First-principles data

The reaction B-O + HCl → B-Cl + H-O of one molecule with one B-O bond in BSG oxide with a 4:15 B-to-Si atomic ratio (simulation cell Si₃₀B₈O₇₂) (at one 1.36 Å bond picked for a low transition state, with the attacked B bonded to 3 O, and the leaving O to 1 B and 1 Si at an angle of 138° to the bond) was studied in transition-state theory on r2SCAN+rVV10 (remark: not checked against measurements; the glass is a bond-switching model; the attacked bond doesn't fully break; no tunnelling or back reaction), where its log10 of the attempt frequency in s⁻¹ at 25 °C, including the zero-point energy factor equals 12.3, its log10 of the reaction rate constant k in s⁻¹ at 400 °C, starting from the molecular precursor state beside the bond equals 4.7, its log10 of the reaction rate per bond in s⁻¹ at 400 °C, in equilibrium with the gas at 1 bar equals 1.6, its log10 of the attempt frequency in s⁻¹ at 400 °C, including the zero-point energy factor equals 11.8, its log10 of the reaction rate constant k in s⁻¹ at 900 °C, starting from the molecular precursor state beside the bond equals 7.6 and its log10 of the reaction rate per bond in s⁻¹ at 900 °C, in equilibrium with the gas at 1 bar equals 3.4. Within harmonic transition-state theory on optB88-vdW//rev-vdW-DF2, the reaction Rh(acac)(cod)* → Rh(CH3C(O)CHC(CH2)O)(cod)* + H* on Rh(111) precovered with 10.2 Si per nm² (1.57 nm² cell, acac: acetylacetonate, cod: 1,5-cyclooctadiene) (remark: the same calculation in rev-vdW-DF2 missed its lab check on clean surfaces' barriers; a bond is so stretched that an adsorbate may be little more than its pieces; an adsorbed state may be short-lived; may be too fast, as any rise to the separated fragments isn't counted) is found to have a log₁₀ of the forward rate constant kf (s⁻¹) at 200 °C of 0.9, a log₁₀ of the forward rate constant kf (s⁻¹) at 300 °C of 3.0 and a log₁₀ of the forward rate constant kf (s⁻¹) at 400 °C of 4.5.